Simulation summary

Q: What does SevenNet-0+D3(BJ) (machine-learned potential) give for a neutral native F interstitial in K$_{2}$GeF$_{6}$ (potassium hexafluorogermanate) (#147) (supercell size: 27 atoms, reference: pure elements)?
A: The E$_{form}$ is 0.80 eV.

Q: What does r²SCAN give for a neutral vacant Ti site in TiAl$_{3}$ (titanium trialuminide) (#12) (24-site supercell, μ_Ti at the Ti-rich limit)?
A: The E$_{form}$ is 2.27 eV.

Task: estimate the PBEsol result for a neutral vacant Nb site (site 1 of 4) in Nb$_{6}$AsP$_{5}$ (#5) (supercell size: 36 atoms, reference: pure elements) (remark: doubtful: it includes the strain energy of another functional's geometry).
Answer: E$_{form}$ 4.86 eV

Q: What does PET-MAD-S 1.6 (machine-learned potential) give for a neutral C interstitial in Mo$_{4}$ZrHf (#216) (supercell size: 24 atoms, reference: pure elements)?
A: The E$_{form}$ is 0.46 eV.

Task: estimate the PBE result for a neutral vacant Sb site (site 1 of 2) in AlAgSb$_{4}$O$_{12}$ (#10) (supercell size: 36 atoms, reference: pure elements) (remark: doubtful).
Answer: E$_{form}$ 8.11 eV

Task: estimate the PBE result for a neutral native Ta interstitial in CoTaSb (#216) (supercell size: 24 atoms, reference: pure elements).
Answer: E$_{form}$ 1.94 eV

Task: estimate the PET-OMat-S (machine-learned potential) result for a neutral In-on-Sc antisite (site 2 of 2) in Sc4InN5 (R-3m) (30-atom cell, from the pure elements).
Answer: E$_{form}$ 4.65 eV

Q: What does PET-OMat-S (machine-learned potential) give for a neutral Co interstitial in Co (Fm-3m) (27-atom cell, from the pure elements)?
A: The E$_{form}$ is 4.60 eV.

Q: What does LAK give for a neutral vacant Pd site in Pd$_{2}$SrGe$_{2}$ (#139) (supercell size: 25 atoms, reference: pure elements) (remark: doubtful: it includes the strain energy of another functional's geometry)?
A: The E$_{form}$ is 1.26 eV.

Task: estimate the PBEsol result for a neutral vacant K site in Hg$_{2}$K (#74) (24-site supercell, μ_K at the K-rich limit).
Answer: E$_{form}$ 1.29 eV

Q: What does MACE-MPA-0 (machine-learned potential) give for a neutral vacant O site (next to 3 Al) in Al$_{2}$GaInO$_{6}$ (#8) (supercell size: 30 atoms, reference: pure elements)?
A: The E$_{form}$ is 6.50 eV.

Task: estimate the LDA result for a neutral vacant Te site (site 3 of 5) in As$_{2}$Sb$_{2}$SeTe$_{5}$ (#8) (supercell size: 30 atoms, reference: pure elements).
Answer: E$_{form}$ 1.61 eV

Task: estimate the vdW-DF-cx result for a neutral S interstitial in CuGaSTe (R3m) (28-atom cell, from the pure elements) (remark: doubtful: it includes the strain energy of another functional's geometry).
Answer: E$_{form}$ 1.39 eV

Q: What does PET-OMat-S+D3(BJ) (machine-learned potential) give for a neutral vacant Se site in Bi$_{2}$MnSe$_{2}$Te$_{2}$ (#166) (supercell size: 28 atoms, reference: pure elements)?
A: The E$_{form}$ is 2.34 eV.

Task: estimate the PBE result for a neutral native S interstitial in AuTa$_{5}$S (#216) (supercell size: 28 atoms, reference: pure elements).
Answer: E$_{form}$ -0.05 eV

Q: What does SevenNet-l3i5 (machine-learned potential) give for a neutral In interstitial in alpha′-Ag3In (Pm-3m) (32-atom cell, In-rich)?
A: The E$_{form}$ is 1.61 eV.

Q: What does PBE give for a neutral vacant Hf site in HfWS$_{2}$Te$_{2}$ (#187) (supercell size: 24 atoms, reference: pure elements) (remark: doubtful: it includes the strain energy of another functional's geometry)?
A: The E$_{form}$ is 5.83 eV.

Q: What does PBEsol give for a neutral H interstitial in NaYbS2 (R-3m) (28-atom cell, from the pure elements)?
A: The E$_{form}$ is 1.86 eV.

Q: What does PBEsol give for a neutral vacancy (site 2 of 2) in 4H-silver (supercell size: 36 atoms, reference: pure elements) (remark: doubtful)?
A: The E$_{form}$ is 1.03 eV.

Task: estimate the LDA result for a neutral native S interstitial in SnNbS$_{2}$Se$_{2}$ (#156) (supercell size: 24 atoms, reference: pure elements) (remark: doubtful: it includes the strain energy of another functional's geometry).
Answer: E$_{form}$ 0.52 eV

Q: What does PBE give for a neutral Si-on-Mg antisite in Mg4SnSiO8 (F-43m) (28-atom cell, from the pure elements) (remark: doubtful: the cell isn't fully relaxed)?
A: The E$_{form}$ is 3.95 eV.

Task: estimate the PBEsol result for a neutral vacant Pb site in PbPd$_{2}$Y$_{2}$ (#127) (supercell size: 30 atoms, reference: pure elements).
Answer: E$_{form}$ 2.36 eV

Task: estimate the r2SCAN+SOC result for a neutral Si-on-Ge antisite in Si$_{4}$C$_{3}$Ge (#115) (supercell size: 32 atoms, reference: pure elements) (remark: doubtful: it includes the strain energy of another functional's geometry).
Answer: E$_{form}$ -0.27 eV

Q: What does PBE+D3 give for a neutral Se-on-As antisite (3-fold site) in As$_{2}$Se$_{3}$ (arsenic triselenide) (#12) (30-site supercell, μ_Se at the Se-rich limit) (remark: doubtful: it includes the strain energy of another functional's geometry)?
A: The E$_{form}$ is 0.96 eV.